First-principles data

Formula	Symmetry	Case	Method	Remark	Vertical emission energy for radiative hole capture at charge state 0 [eV]	Vertical optical ionization energy, hole to the valence band, initial charge state +1 [eV]
monoclinic HfO2	P21/c	Tc on Hf's site, net spin 2 μB at charge +1 and 3 μB at charge 0	HISS	the host also self-traps holes; such values missed their lab check	0.69	3.84